DFT results

## As₄BrKO₆ (space group P6/mmm), neutral arsenic vacancy (VAs), 36-atom supercell
GAM results
remark: doubtful: the run may have ended in a false, metastable or unconverged electronic or spin state
total magnetization of the cell: 2.971 Bohr magnetons

## Ti5V3C2N2 (space group Cm)
PBEsol+DMFT results
largest lasting magnetic moment of any d shell in the paramagnetic regime: 0.198 Bohr magnetons
maximum short-time (τ = 0) d-shell moment: 1.857 Bohr magnetons
quasiparticle mass enhancement factor m*/mb: 1.245

## Cd₅O₆Zn(010) slab (space group C2/m), film thickness 14.7 Å
GGA-PBEsol results
workfunction: 4.74 eV

## BaS₄Sr₃(110) slab (space group P4/mmm), film thickness 6.1 Å
HSE06 hybrid DFT results
calculated smallest valence-to-conduction band gap at the same k-point: 3.510 eV

## GaGeLaPd₂(100) slab (space group P4/nmm), film thickness 6.5 Å
r2SCAN meta-GGA results
D(E) averaged from about 0.2 eV below to about 0.2 eV above EF: 0.648 states/eV per atom

## AsScTe (space group P4/nmm)
HSE06 hybrid DFT results
remark: doubtful: it includes the strain energy of another functional's geometry
formation energy per atom: -1.11 eV per atom

## Pb₁₀SSe₈Te (space group P1̄)
r2SCAN meta-GGA results
V/N: 29.7 A^3/atom

## GeSbSe (space group C2/m), sheet, 1 layer
HSEsol results
conduction band minimum below the vacuum level: 4.14 eV